Relaxed structures from a DFT study of Er on In's site in InAl3As4 (P-43m)

They can include metastable forms and reference structures, such as a clean host or a free molecule. Learned potentials proposed many of the starting structures, and made any amorphous part.

A periodic cell (Al18As24ErIn5), relaxed in r2SCAN with forces of up to 0.12 eV/Å left:
48
Lattice="-5.7807 -5.7807 5.7807 -5.7807 5.7807 5.7807 -5.7807 0 -11.5614" pbc="T T T"
As -10.063 -1.506 -7.275
As -7.275 1.491 -7.304
Er -11.564 -5.753 -5.773
Al -8.643 -2.869 -5.777
In -5.766 0.002 -5.799
Al -8.658 2.871 -5.796
As -7.262 -1.487 -4.277
As -10.051 1.506 -4.277
As -9.998 -4.219 -4.223
Al -11.553 -2.867 -2.877
Al -5.776 -2.886 -2.89
Al -14.437 -0.015 -2.901
Al -8.669 0.001 -2.896
Al -2.906 0.008 -2.914
Al -11.563 2.868 -2.875
As -7.276 -4.264 -1.493
As -10.054 -1.484 -1.494
As -4.263 -1.511 -1.512
As -13.067 1.488 -1.492
As -7.288 1.511 -1.518
As -10.047 4.268 -1.513
Al -8.67 -2.879 -0.002
In -11.559 0.001 0.021
In -5.777 0.004 -0.029
Al -8.67 2.887 -0.003
As -10.064 -4.263 1.488
As -13.077 -1.511 1.504
As -7.283 -1.483 1.485
As -10.052 1.511 1.512
As -4.27 1.491 1.485
As -7.293 4.27 1.504
Al -11.566 -2.886 2.883
Al -5.784 -2.867 2.87
Al -14.432 0.007 2.908
Al -8.671 0 2.889
Al -2.904 -0.017 2.895
Al -5.776 2.873 2.868
As -7.335 -4.224 4.216
As -4.247 4.231 4.238
As -10.076 -1.489 4.269
As -7.287 1.507 4.267
Al -8.692 -2.872 5.766
In -11.57 0.002 5.791
In -5.782 0.01 5.78
Al -8.682 2.868 5.785
As -7.279 -1.508 7.271
As -10.064 1.491 7.297
As -7.321 4.222 7.322

A periodic cell (Al18As24ErIn5, charge +2), relaxed in r2SCAN with forces of up to 0.11 eV/Å left:
48
Lattice="-5.7807 -5.7807 5.7807 -5.7807 5.7807 5.7807 -5.7807 0 -11.5614" pbc="T T T"
Al -8.654 -0.036 -8.649
As -10.042 -1.525 -7.255
As -7.269 1.486 -7.276
As -10.022 4.226 -7.301
Al -8.657 -2.929 -5.761
In -5.78 -0.067 -5.791
In -11.557 0 -5.776
Al -8.661 2.862 -5.771
As -10.058 -4.309 -4.273
As -13.045 -1.533 -4.282
As -7.288 -1.527 -4.268
As -10.048 1.482 -4.272
As -13.058 4.246 -4.262
Al -2.954 -0.083 -2.965
Al -11.539 -2.914 -2.886
Al -14.431 -0.024 -2.893
Al -8.67 -0.02 -2.902
Al -11.551 2.859 -2.883
Al -5.8 2.882 -2.883
As -7.307 -4.276 -1.513
As -10.063 -1.505 -1.512
As -4.273 -1.532 -1.494
As -13.061 1.475 -1.501
As -7.297 1.48 -1.5
As -10.045 4.242 -1.502
Al -8.671 -2.887 -0.017
In -11.564 -0.032 0.014
In -5.769 -0.004 -0.024
Al -8.668 2.858 0.007
As -10.094 -4.249 1.467
As -13.083 -1.522 1.515
As -7.319 -1.476 1.496
As -10.071 1.494 1.502
As -4.268 1.463 1.526
As -7.273 4.248 1.499
Al -5.709 -2.833 2.826
Al -14.466 -0.022 2.895
Al -8.677 0.011 2.917
Al -11.569 2.867 2.894
Al -5.777 2.865 2.899
As -7.543 -4.04 4.007
As -10.11 -1.469 4.264
As -7.28 1.494 4.289
Er -5.927 -5.666 5.595
Al -8.76 -2.83 5.82
In -11.607 0.017 5.781
Al -8.661 2.872 5.798
As -10.052 1.466 7.283

A periodic cell (Al18As24ErIn5, charge -2), relaxed in r2SCAN:
48
Lattice="-5.7807 -5.7807 5.7807 -5.7807 5.7807 5.7807 -5.7807 0 -11.5614" pbc="T T T"
As -7.343 -1.576 -9.957
As -7.292 1.466 -7.294
Al -8.672 -2.942 -5.777
In -5.776 0.003 -5.789
Al -8.648 2.839 -5.778
As -10.037 -4.319 -4.262
As -7.292 -1.519 -4.295
As -10.069 1.476 -4.293
Al -11.563 -2.941 -2.903
Al -8.673 0.009 -2.904
Al -2.866 -0.031 -2.868
Al -11.547 2.833 -2.864
Al -5.791 2.873 -2.912
As -7.287 -4.273 -1.489
As -15.756 -1.548 -1.531
As -10.064 -1.523 -1.528
As -4.283 -1.52 -1.525
As -13.067 1.467 -1.498
As -7.294 1.501 -1.521
As -10.05 4.257 -1.51
Er -0.13 -0.023 -0.084
Al -8.695 -2.898 -0.009
In -11.556 -0.017 -0.006
In -5.773 -0.005 -0.033
Al -8.683 2.863 -0.014
As -10.062 -4.292 1.501
As -13.065 -1.522 1.499
As -7.306 -1.468 1.46
As -10.065 1.49 1.501
As -4.288 1.509 1.487
As -7.307 4.265 1.498
Al -5.79 -2.824 2.842
Al -14.431 0.009 2.904
Al -8.662 -0.009 2.901
Al -2.932 -0.02 2.888
Al -11.583 2.868 2.871
Al -5.783 2.936 2.903
As -7.38 -4.131 4.175
As -10.101 -1.476 4.257
As -4.286 -1.521 4.282
As -7.292 1.525 4.277
In -5.814 -0.026 5.748
Al -8.714 -2.827 5.767
In -11.587 -0.012 5.791
Al -8.679 2.917 5.789
As -7.288 -1.515 7.276
As -10.075 1.496 7.286
Al -8.667 -0.018 8.653

A periodic cell (Al18As24ErIn5, charge -1, atomic moments summing to 0.2 μB), relaxed in r2SCAN:
48
Lattice="-5.7807 -5.7807 5.7807 -5.7807 5.7807 5.7807 -5.7807 0 -11.5614" pbc="T T T"
As -7.275 1.488 -7.3
Al -8.665 -2.892 -5.779
In -5.766 0 -5.795
Al -8.656 2.863 -5.794
As -7.272 -1.486 -4.286
As -10.053 1.509 -4.274
As -9.983 -4.23 -4.206
Al -11.556 -2.891 -2.892
Al -5.778 -2.869 -2.896
Al -14.438 0.002 -2.898
Al -8.662 0.004 -2.893
Al -2.922 0.005 -2.928
Al -11.569 2.859 -2.872
As -7.264 -4.256 -1.485
As -10.055 -1.485 -1.504
As -4.267 -1.505 -1.51
As -13.068 1.484 -1.484
As -7.28 1.516 -1.514
As -10.048 4.272 -1.514
Al -8.666 -2.857 -0.005
In -11.55 -0.003 0.015
In -5.782 0 -0.026
Al -8.669 2.9 -0.005
As -10.069 -4.254 1.476
As -13.069 -1.502 1.503
As -7.277 -1.48 1.492
As -10.054 1.515 1.504
As -4.272 1.493 1.483
As -7.292 4.278 1.504
Al -11.561 -2.869 2.882
Al -5.783 -2.887 2.886
Al -14.413 0.007 2.924
Al -8.672 0.001 2.883
Al -2.906 0.004 2.895
Al -5.774 2.872 2.872
As -7.356 -4.225 4.202
As -10.063 -1.489 4.271
As -4.288 -1.509 4.288
As -7.291 1.512 4.272
Er -5.793 -5.767 5.789
Al -8.675 -2.883 5.772
In -11.567 -0.008 5.781
In -5.78 0.019 5.774
Al -8.691 2.861 5.791
As -7.269 -1.505 7.267
As -10.071 1.483 7.297
As -7.347 4.209 7.344
As -10.003 -1.556 10.004

A periodic cell (Al18As24ErIn5, charge +1, atomic moments summing to 0.6 μB), relaxed in r2SCAN with forces of up to 0.10 eV/Å left:
48
Lattice="-5.7807 -5.7807 5.7807 -5.7807 5.7807 5.7807 -5.7807 0 -11.5614" pbc="T T T"
As -7.308 1.489 -7.293
Al -8.614 -2.864 -5.809
In -5.774 0.002 -5.812
Al -8.689 2.885 -5.792
Er -11.542 -5.583 -5.739
As -7.258 -1.49 -4.272
As -10.062 1.495 -4.289
As -9.883 -4.148 -4.102
Al -8.675 0.003 -2.914
Al -2.93 -0.031 -2.947
Al -11.56 2.875 -2.902
Al -5.785 2.878 -2.904
Al -11.592 -2.857 -2.845
As -7.254 -4.265 -1.474
As -10.046 -1.482 -1.499
As -4.269 -1.517 -1.51
As -13.06 1.481 -1.517
As -7.287 1.496 -1.513
As -10.058 4.253 -1.503
Al -8.669 -2.884 -0.004
In -11.563 0.001 0.019
In -5.769 0.002 -0.03
Al -8.668 2.87 -0.005
As -10.078 -4.271 1.469
As -13.07 -1.518 1.495
As -7.287 -1.483 1.487
As -10.051 1.497 1.503
As -4.284 1.49 1.509
As -7.288 4.258 1.494
Al -5.77 -2.876 2.845
Al -8.665 -0.003 2.898
Al -2.906 -0.033 2.888
Al -11.551 2.88 2.889
Al -5.788 2.881 2.894
Al -14.393 -0.047 2.951
As -7.399 -4.207 4.148
As -10.077 -1.499 4.258
As -4.288 -1.525 4.281
As -7.285 1.494 4.276
As -4.291 4.274 4.278
Al -8.717 -2.883 5.776
In -11.56 -0.016 5.796
In -5.785 -0.007 5.776
Al -8.661 2.879 5.778
As -7.288 -1.525 7.265
As -10.045 1.491 7.281
As -7.288 4.26 7.286
Al -8.67 -0.033 8.663

A periodic cell (Al36As48ErIn11), relaxed in r2SCAN:
96
Lattice="5.7807 11.5614 5.7807 5.7807 5.7807 -11.5614 -5.7807 11.5614 -5.7807" pbc="T T T"
As 1.504 15.836 -13.069
In 0 11.572 -11.558
Al -2.89 14.447 -11.559
Al 2.889 14.45 -11.56
In 0.001 17.349 -11.565
Al 2.891 20.232 -11.557
As 4.279 10.049 -10.061
As 1.513 13.066 -10.051
As -1.501 15.835 -10.061
As 4.279 15.832 -10.06
As 1.511 18.847 -10.05
As 4.281 21.617 -10.059
Al 2.891 11.55 -8.672
Al 0.001 14.445 -8.675
Al 5.782 14.449 -8.67
Al 2.892 17.33 -8.672
Al 0.001 20.231 -8.671
Al 5.782 20.23 -8.672
Al 2.891 23.113 -8.67
Al 5.794 8.693 -8.648
Al 5.772 25.989 -8.649
As 4.269 7.29 -7.3
As 1.502 10.054 -7.283
As 7.282 10.079 -7.258
As -1.519 13.071 -7.294
As 4.265 13.07 -7.296
As 1.505 15.827 -7.29
As 7.288 15.836 -7.285
As 4.267 18.851 -7.295
As 1.502 21.617 -7.283
As 7.267 21.634 -7.286
As 4.264 24.615 -7.275
In 0.002 5.794 -5.782
Al 2.887 8.664 -5.78
In -0.003 11.568 -5.782
In 5.762 11.57 -5.77
Al 2.891 14.45 -5.779
Al 8.648 14.427 -5.77
Al -2.868 14.473 -5.768
In 5.78 17.348 -5.784
In 0.012 17.352 -5.8
Al 2.892 20.232 -5.781
Al 8.65 20.251 -5.791
As 1.511 7.285 -4.268
As 4.272 10.046 -4.277
As -1.507 10.057 -4.279
As 1.511 13.066 -4.27
As 7.271 13.051 -4.263
As 4.279 15.837 -4.28
As -1.476 15.86 -4.283
As 1.517 18.833 -4.288
As 7.295 18.847 -4.274
As 4.297 21.611 -4.295
As -4.217 13.123 -4.218
As 9.999 15.778 -4.219
Al 2.89 5.77 -2.891
Al 0 8.669 -2.893
Al 2.89 11.549 -2.89
Al -2.868 11.567 -2.868
Al 0.004 14.452 -2.89
Al 5.779 14.451 -2.889
Al -2.889 17.332 -2.89
Al 2.891 17.332 -2.89
Al 8.645 17.324 -2.867
Al 0.009 20.211 -2.912
Al 5.785 20.228 -2.892
Al 2.912 23.107 -2.916
As 1.561 21.561 -1.56
As 1.503 4.268 -1.504
As -1.514 7.29 -1.515
As 4.266 7.29 -1.517
As 1.502 10.05 -1.504
As -1.493 13.074 -1.494
As 4.266 13.07 -1.514
As 1.504 15.836 -1.501
As 7.265 15.831 -1.482
As 4.285 18.837 -1.52
As -1.515 18.855 -1.515
In -0.002 5.783 -0.004
Al 2.89 8.668 0
In 0 11.557 -0.001
In 5.778 11.567 -0.001
Al 2.89 14.449 0.001
In -0.001 17.351 -0.001
Al 2.911 20.209 -0.008
Er 0.001 23.113 0.001
As 1.51 7.283 1.509
As 4.276 10.055 1.504
As 1.493 13.068 1.492
As 7.289 13.067 1.511
As 4.278 15.852 1.485
As 1.511 18.852 1.512
Al 2.872 11.565 2.87
Al 5.772 14.468 2.869
Al 2.89 17.333 2.888
As 4.22 13.121 4.22

A periodic cell (Al18As24ErIn5, charge +1, net moment 1 μB), relaxed in HSE06 with forces of up to 0.10 eV/Å left:
48
Lattice="-5.7807 -5.7807 5.7807 -5.7807 5.7807 5.7807 -5.7807 0 -11.5614" pbc="T T T"
As -7.308 1.469 -7.291
Al -8.599 -2.826 -5.864
In -5.757 0.014 -5.8
Al -8.693 2.878 -5.803
Er -11.431 -5.625 -5.631
As -7.26 -1.485 -4.28
As -10.067 1.494 -4.294
As -9.807 -4.03 -4.025
Al -8.676 0.01 -2.912
Al -2.898 -0.013 -2.91
Al -11.572 2.871 -2.908
Al -5.788 2.877 -2.899
Al -11.653 -2.824 -2.835
As -7.261 -4.266 -1.482
As -10.054 -1.486 -1.502
As -4.278 -1.512 -1.516
As -13.062 1.467 -1.525
As -7.29 1.496 -1.517
As -10.075 4.249 -1.504
Al -8.679 -2.892 0.001
In -11.567 0.006 0.021
In -5.784 -0.006 -0.026
Al -8.668 2.873 -0.006
As -10.061 -4.278 1.498
As -13.069 -1.526 1.478
As -7.294 -1.491 1.478
As -10.053 1.497 1.498
As -4.29 1.496 1.481
As -7.294 4.267 1.49
Al -5.816 -2.895 2.855
Al -8.675 -0.009 2.885
Al -2.922 -0.02 2.866
Al -11.549 2.883 2.882
Al -5.796 2.877 2.874
Al -14.385 -0.076 2.957
As -7.303 -4.287 4.248
As -10.076 -1.505 4.256
As -4.312 -1.513 4.258
As -7.292 1.493 4.266
As -4.288 4.262 4.259
Al -8.702 -2.902 5.74
In -11.554 -0.025 5.79
In -5.789 0.005 5.766
Al -8.678 2.876 5.765
As -7.307 -1.507 7.24
As -10.07 1.501 7.276
As -7.304 4.251 7.284
Al -8.689 -0.021 8.646

A periodic cell (Al18As24ErIn5), relaxed in HSE06:
48
Lattice="-5.7807 -5.7807 5.7807 -5.7807 5.7807 5.7807 -5.7807 0 -11.5614" pbc="T T T"
As -7.271 1.488 -7.299
Er -11.563 -5.763 -5.777
Al -8.644 -2.866 -5.774
In -5.764 0 -5.802
Al -8.654 2.868 -5.793
As -7.259 -1.481 -4.279
As -10.056 1.504 -4.28
As -9.988 -4.208 -4.212
Al -11.553 -2.865 -2.873
Al -5.777 -2.886 -2.89
Al -14.433 -0.012 -2.903
Al -8.668 0.005 -2.896
Al -2.91 0.011 -2.917
Al -11.565 2.865 -2.871
As -7.272 -4.266 -1.487
As -10.056 -1.48 -1.491
As -4.263 -1.509 -1.512
As -13.064 1.486 -1.483
As -7.284 1.511 -1.514
As -10.047 4.269 -1.513
Al -8.669 -2.877 -0.002
In -11.559 -0.001 0.022
In -5.776 0.001 -0.032
Al -8.67 2.888 -0.002
As -10.068 -4.266 1.481
As -13.074 -1.506 1.504
As -7.281 -1.476 1.482
As -10.056 1.51 1.508
As -4.274 1.487 1.479
As -7.291 4.272 1.504
Al -11.565 -2.886 2.883
Al -5.787 -2.865 2.866
Al -14.428 0.011 2.91
Al -8.67 0.005 2.888
Al -2.908 -0.013 2.899
Al -5.777 2.868 2.865
As -7.348 -4.211 4.206
As -4.228 4.214 4.222
As -10.076 -1.485 4.27
As -4.285 -1.506 4.286
As -7.284 1.504 4.274
Al -8.693 -2.867 5.767
In -11.572 -0.002 5.79
In -5.779 0.005 5.776
Al -8.688 2.865 5.787
As -7.274 -1.503 7.269
As -10.071 1.486 7.293
As -7.338 4.208 7.338

A periodic cell (Al18As24ErIn5, charge -1, net moment 1 μB), relaxed in HSE06:
48
Lattice="-5.7807 -5.7807 5.7807 -5.7807 5.7807 5.7807 -5.7807 0 -11.5614" pbc="T T T"
As -10.064 -1.501 -7.275
As -7.27 1.486 -7.297
Al -8.672 -2.896 -5.781
In -5.76 -0.004 -5.792
Al -8.66 2.857 -5.797
As -7.279 -1.488 -4.292
As -10.047 1.504 -4.27
As -9.976 -4.229 -4.194
Al -11.562 -2.891 -2.898
Al -5.782 -2.862 -2.897
Al -14.438 0.012 -2.898
Al -8.66 0 -2.887
Al -2.927 0.002 -2.933
Al -11.571 2.854 -2.877
As -7.268 -4.247 -1.486
As -10.064 -1.488 -1.507
As -4.26 -1.513 -1.51
As -13.064 1.485 -1.48
As -7.282 1.527 -1.519
As -10.051 4.268 -1.522
Al -8.666 -2.848 -0.004
In -11.547 -0.003 0.024
In -5.784 -0.002 -0.035
Al -8.67 2.906 -0.005
As -10.065 -4.247 1.476
As -13.075 -1.511 1.5
As -7.268 -1.485 1.497
As -10.051 1.525 1.511
As -4.279 1.492 1.477
As -7.291 4.269 1.511
As -1.57 -1.571 1.572
Al -11.557 -2.863 2.883
Al -5.778 -2.891 2.893
Al -14.407 0.004 2.926
Al -8.675 -0.003 2.879
Al -2.908 0.014 2.893
Al -5.771 2.865 2.877
As -7.366 -4.225 4.191
As -10.059 -1.49 4.279
As -7.298 1.508 4.266
Er -5.789 -5.763 5.787
Al -8.669 -2.887 5.774
In -11.575 -0.009 5.781
In -5.779 0.022 5.773
Al -8.685 2.858 5.796
As -7.273 -1.496 7.267
As -10.075 1.483 7.294
As -9.994 -1.559 9.995

A periodic cell (Al18As24ErIn5, charge +2), relaxed in HSE06 with forces of up to 0.14 eV/Å left:
48
Lattice="-5.7807 -5.7807 5.7807 -5.7807 5.7807 5.7807 -5.7807 0 -11.5614" pbc="T T T"
Al -8.653 -0.042 -8.65
As -7.261 1.482 -7.282
As -10.02 4.222 -7.297
As -10.043 -1.522 -7.248
Al -8.66 -2.93 -5.756
In -5.768 -0.062 -5.787
In -11.557 0.005 -5.773
Al -8.656 2.856 -5.774
As -10.056 -4.313 -4.268
As -13.042 -1.534 -4.281
As -7.286 -1.521 -4.273
As -10.05 1.488 -4.271
As -13.053 4.243 -4.259
Al -2.95 -0.093 -2.964
Al -11.534 -2.913 -2.887
Al -14.433 -0.03 -2.892
Al -8.675 -0.019 -2.906
Al -11.556 2.852 -2.877
Al -5.805 2.88 -2.881
As -7.297 -4.277 -1.507
As -10.066 -1.499 -1.506
As -4.275 -1.537 -1.494
As -13.069 1.47 -1.495
As -7.299 1.475 -1.501
As -10.046 4.242 -1.508
Al -8.665 -2.883 -0.018
In -11.567 -0.028 0.021
In -5.774 -0.015 -0.023
Al -8.671 2.857 0.002
As -10.081 -4.238 1.478
As -13.087 -1.523 1.516
As -7.32 -1.483 1.509
As -10.07 1.498 1.503
As -4.274 1.454 1.531
As -7.274 4.238 1.493
Al -5.698 -2.837 2.825
Al -14.46 -0.017 2.901
Al -8.674 0.018 2.917
Al -11.572 2.869 2.891
Al -5.775 2.867 2.899
As -7.579 -4.003 3.973
As -10.098 -1.478 4.254
As -7.279 1.502 4.289
Er -5.949 -5.64 5.577
Al -8.765 -2.833 5.83
In -11.6 0.004 5.778
Al -8.659 2.874 5.801
As -10.046 1.458 7.277

A periodic cell (Al18As24ErIn5, charge -2), relaxed in HSE06 with forces of up to 0.11 eV/Å left:
48
Lattice="-5.7807 -5.7807 5.7807 -5.7807 5.7807 5.7807 -5.7807 0 -11.5614" pbc="T T T"
As -10.061 -1.523 -7.271
As -7.299 1.457 -7.304
Al -8.668 -2.946 -5.773
In -5.773 0.012 -5.79
Al -8.644 2.827 -5.775
As -10.033 -4.314 -4.255
As -7.293 -1.507 -4.298
As -10.077 1.471 -4.296
As -13.121 4.198 -4.165
Al -11.563 -2.944 -2.898
Al -8.671 0.02 -2.903
Al -2.87 -0.032 -2.87
Al -11.546 2.825 -2.857
Al -5.797 2.877 -2.921
As -7.28 -4.267 -1.478
As -15.74 -1.561 -1.533
As -10.068 -1.511 -1.532
As -4.284 -1.53 -1.534
As -13.072 1.458 -1.5
As -7.283 1.502 -1.518
As -10.052 4.266 -1.513
Er -0.125 -0.028 -0.085
Al -8.707 -2.895 -0.012
In -11.549 -0.006 0.003
In -5.767 -0.017 -0.031
Al -8.688 2.863 -0.021
As -10.057 -4.292 1.509
As -13.073 -1.513 1.495
As -7.308 -1.479 1.459
As -10.053 1.492 1.512
As -4.292 1.516 1.483
As -7.315 4.254 1.5
Al -5.787 -2.82 2.847
Al -14.426 0.019 2.91
Al -8.657 -0.018 2.905
Al -2.943 -0.021 2.878
Al -11.589 2.869 2.863
Al -5.78 2.938 2.903
As -7.385 -4.128 4.168
As -10.104 -1.484 4.254
As -7.299 1.536 4.27
In -5.82 -0.024 5.741
Al -8.709 -2.823 5.767
In -11.585 -0.021 5.798
Al -8.678 2.924 5.791
As -7.282 -1.516 7.281
As -10.077 1.502 7.282
Al -8.674 -0.018 8.645

A periodic cell (Al18As24ErIn5, charge +1, net moment 1 μB), relaxed in DD-RSH-CAM with forces of up to 0.18 eV/Å left:
48
Lattice="-5.7807 -5.7807 5.7807 -5.7807 5.7807 5.7807 -5.7807 0 -11.5614" pbc="T T T"
As -7.312 1.476 -7.291
Al -8.608 -2.86 -5.828
In -5.774 -0.005 -5.808
Al -8.689 2.883 -5.797
Er -11.519 -5.559 -5.716
As -7.269 -1.498 -4.268
As -10.06 1.503 -4.287
As -9.845 -4.102 -4.063
Al -8.676 0.008 -2.914
Al -2.929 -0.027 -2.948
Al -11.565 2.874 -2.902
Al -5.784 2.88 -2.901
Al -11.614 -2.853 -2.841
As -7.262 -4.256 -1.481
As -10.045 -1.49 -1.51
As -4.265 -1.52 -1.514
As -13.057 1.469 -1.522
As -7.29 1.501 -1.517
As -10.06 4.246 -1.504
Al -8.672 -2.882 -0.002
In -11.561 -0.007 0.02
In -5.772 -0.002 -0.034
Al -8.668 2.871 -0.003
As -10.078 -4.269 1.473
As -13.073 -1.527 1.493
As -7.288 -1.486 1.49
As -10.048 1.496 1.504
As -4.282 1.483 1.502
As -7.288 4.254 1.498
Al -5.771 -2.878 2.846
Al -8.665 -0.002 2.899
Al -2.908 -0.037 2.882
Al -11.549 2.882 2.886
Al -5.783 2.876 2.887
Al -14.389 -0.056 2.956
As -7.397 -4.207 4.149
As -10.073 -1.5 4.261
As -4.295 -1.519 4.28
As -7.288 1.503 4.272
As -4.294 4.269 4.276
Al -8.713 -2.886 5.774
In -11.565 -0.017 5.793
In -5.785 0.004 5.773
Al -8.668 2.875 5.781
As -7.289 -1.517 7.256
As -10.05 1.484 7.284
As -7.29 4.255 7.283
Al -8.673 -0.038 8.663

A periodic cell (Al18As24ErIn5), relaxed in DD-RSH-CAM:
48
Lattice="-5.7807 -5.7807 5.7807 -5.7807 5.7807 5.7807 -5.7807 0 -11.5614" pbc="T T T"
As -7.273 1.489 -7.301
Er -11.564 -5.761 -5.776
Al -8.643 -2.865 -5.774
In -5.763 0 -5.802
Al -8.654 2.868 -5.792
As -7.26 -1.482 -4.278
As -10.054 1.505 -4.278
As -9.985 -4.204 -4.208
Al -11.553 -2.864 -2.873
Al -5.777 -2.886 -2.89
Al -14.433 -0.011 -2.903
Al -8.668 0.004 -2.896
Al -2.91 0.01 -2.918
Al -11.564 2.864 -2.871
As -7.273 -4.265 -1.488
As -10.054 -1.481 -1.492
As -4.261 -1.512 -1.514
As -13.066 1.487 -1.484
As -7.286 1.512 -1.516
As -10.045 4.267 -1.515
Al -8.669 -2.877 -0.002
In -11.559 -0.001 0.023
In -5.775 0.001 -0.033
Al -8.67 2.887 -0.002
As -10.066 -4.264 1.482
As -13.076 -1.509 1.506
As -7.282 -1.477 1.483
As -10.054 1.512 1.51
As -4.273 1.489 1.48
As -7.294 4.27 1.506
Al -11.565 -2.886 2.883
Al -5.787 -2.864 2.865
Al -14.428 0.01 2.911
Al -8.67 0.004 2.888
Al -2.909 -0.013 2.899
Al -5.777 2.867 2.865
As -7.351 -4.207 4.203
As -4.226 4.211 4.22
As -10.075 -1.486 4.268
As -4.283 -1.508 4.285
As -7.286 1.505 4.272
Al -8.694 -2.866 5.768
In -11.572 -0.003 5.791
In -5.779 0.005 5.776
Al -8.688 2.864 5.786
As -7.276 -1.504 7.27
As -10.069 1.487 7.295
As -7.34 4.204 7.341

A periodic cell (Al18As24ErIn5, charge -1, net moment 1 μB), relaxed in DD-RSH-CAM:
48
Lattice="-5.7807 -5.7807 5.7807 -5.7807 5.7807 5.7807 -5.7807 0 -11.5614" pbc="T T T"
As -10.064 -1.502 -7.275
As -7.271 1.486 -7.298
Al -8.67 -2.894 -5.781
In -5.76 -0.004 -5.793
Al -8.659 2.857 -5.797
As -7.279 -1.488 -4.291
As -10.046 1.504 -4.269
As -9.972 -4.226 -4.192
Al -11.562 -2.89 -2.896
Al -5.781 -2.862 -2.897
Al -14.436 0.01 -2.899
Al -8.659 0 -2.887
Al -2.929 0.002 -2.934
Al -11.57 2.853 -2.876
As -7.268 -4.246 -1.486
As -10.063 -1.488 -1.507
As -4.259 -1.515 -1.51
As -13.065 1.484 -1.48
As -7.283 1.528 -1.519
As -10.05 4.266 -1.523
Al -8.666 -2.847 -0.004
In -11.547 -0.004 0.025
In -5.783 -0.002 -0.036
Al -8.67 2.906 -0.005
As -10.065 -4.246 1.476
As -13.076 -1.511 1.501
As -7.269 -1.484 1.496
As -10.05 1.526 1.511
As -4.277 1.492 1.478
As -7.292 4.268 1.512
Al -11.558 -2.863 2.883
Al -5.778 -2.889 2.891
Al -14.406 0.003 2.928
Al -8.675 -0.003 2.879
Al -2.908 0.012 2.894
Al -5.772 2.864 2.876
As -7.368 -4.222 4.188
As -10.059 -1.49 4.278
As -7.298 1.509 4.265
Er -5.791 -5.762 5.788
Al -8.671 -2.886 5.774
In -11.575 -0.009 5.781
In -5.779 0.023 5.773
Al -8.686 2.857 5.795
As -7.272 -1.498 7.267
As -10.074 1.483 7.295
As -7.353 4.207 7.355
As -9.994 -1.56 9.994

A periodic cell (Al18As24ErIn5, charge +2), relaxed in DD-RSH-CAM with forces of up to 0.13 eV/Å left:
48
Lattice="-5.7807 -5.7807 5.7807 -5.7807 5.7807 5.7807 -5.7807 0 -11.5614" pbc="T T T"
Al -8.652 -0.042 -8.649
As -7.261 1.483 -7.283
As -10.02 4.221 -7.296
As -10.041 -1.524 -7.249
Al -8.659 -2.931 -5.755
In -5.766 -0.062 -5.786
In -11.556 0.006 -5.774
Al -8.655 2.855 -5.773
As -10.055 -4.314 -4.267
As -13.042 -1.534 -4.28
As -7.287 -1.522 -4.272
As -10.049 1.49 -4.27
As -13.052 4.242 -4.259
Al -2.952 -0.096 -2.965
Al -11.534 -2.913 -2.887
Al -14.433 -0.031 -2.891
Al -8.675 -0.019 -2.906
Al -11.556 2.851 -2.875
Al -5.805 2.879 -2.88
As -7.299 -4.276 -1.508
As -10.064 -1.501 -1.507
As -4.274 -1.54 -1.494
As -13.07 1.47 -1.495
As -7.301 1.475 -1.502
As -10.044 4.24 -1.509
Al -8.664 -2.883 -0.018
In -11.566 -0.029 0.022
In -5.772 -0.013 -0.024
Al -8.67 2.857 0.002
As -10.079 -4.237 1.481
As -13.089 -1.525 1.518
As -7.321 -1.48 1.506
As -10.069 1.499 1.504
As -4.272 1.454 1.533
As -7.273 4.237 1.493
Al -5.699 -2.836 2.823
Al -14.46 -0.018 2.902
Al -8.675 0.018 2.917
Al -11.571 2.869 2.891
Al -5.776 2.867 2.899
As -7.589 -3.997 3.966
As -10.096 -1.481 4.253
As -7.28 1.502 4.288
Er -5.957 -5.631 5.57
Al -8.766 -2.833 5.832
In -11.599 0.004 5.778
Al -8.659 2.874 5.801
As -10.045 1.458 7.278

A periodic cell (Al18As24ErIn5, charge -2), relaxed in DD-RSH-CAM:
48
Lattice="-5.7807 -5.7807 5.7807 -5.7807 5.7807 5.7807 -5.7807 0 -11.5614" pbc="T T T"
As -10.061 -1.523 -7.272
As -7.299 1.457 -7.305
Al -8.668 -2.946 -5.775
In -5.773 0.01 -5.791
Al -8.644 2.825 -5.775
As -10.029 -4.313 -4.252
As -7.293 -1.509 -4.298
As -10.075 1.471 -4.294
As -13.124 4.195 -4.162
Al -11.563 -2.945 -2.898
Al -8.671 0.018 -2.902
Al -2.873 -0.031 -2.873
Al -11.546 2.823 -2.856
Al -5.797 2.877 -2.92
As -7.28 -4.266 -1.478
As -15.739 -1.561 -1.534
As -10.068 -1.513 -1.532
As -4.282 -1.531 -1.534
As -13.073 1.458 -1.5
As -7.285 1.502 -1.518
As -10.051 4.264 -1.513
Er -0.126 -0.024 -0.083
Al -8.706 -2.895 -0.012
In -11.549 -0.007 0.003
In -5.766 -0.016 -0.031
Al -8.687 2.863 -0.019
As -10.058 -4.291 1.507
As -13.074 -1.515 1.495
As -7.31 -1.478 1.459
As -10.052 1.493 1.512
As -4.29 1.517 1.482
As -7.316 4.254 1.503
Al -5.787 -2.819 2.845
Al -14.424 0.017 2.913
Al -8.657 -0.016 2.906
Al -2.944 -0.02 2.879
Al -11.587 2.869 2.864
Al -5.778 2.936 2.901
As -7.388 -4.124 4.164
As -10.103 -1.484 4.252
As -7.298 1.539 4.269
In -5.82 -0.022 5.742
Al -8.709 -2.822 5.767
In -11.585 -0.021 5.799
Al -8.68 2.92 5.792
As -7.282 -1.517 7.281
As -10.078 1.502 7.283
Al -8.673 -0.017 8.644
